First-principles data

Task: estimate the PET-OMAD-S (machine-learned potential) result for cubic Sr3MgO (Pm-3m).
Answer: cell volume per atom 28.6 Å³/atom